Calculated properties

formula  space group  system  method  remark  result
Al$_{5}$Pd$_{6}$  C2/m, monoclinic  point defect Cd$_\text{Pd}$ (13-fold site), 1 in 18  HISS  doubtful: a label or description may not fit the structure that was computed  density of states within about 0.4 eV of the Fermi energy 0.288 states/eV per atom
Al$_{2}$NbRu  P4/mmm, tetragonal  -  LAK  -  formation energy per atom -0.61 eV atom⁻¹
Cr$_{2}$NiS$_{4}$  I4$_{1}$/amd, tetragonal  point defect Cd$_\text{Ni}$, 1 in 4  PBEsol  doubtful  lattice parameter along the a axis 6.837 angstrom; lattice constant c 9.689 angstrom; ⟨d$_{NN}$⟩ (dopant site, 4-fold coordination) 2.415 angstrom; change in average atomic volume 4.252 %
Au$_{5}$La$_{4}$Y  P4/mmm, tetragonal  (110) facet, 10.4 Å film  HSE06  doubtful: it includes the strain energy of another functional's geometry  surface energy σ 0.79 J m-2